Calculations on S_O–V_O in quartz (O2Si) (#154) (net charge 0 e) with r²SCAN yield a Bader charge of Si (one atom 4.4 Å from the defect's centre) of 3.23 e.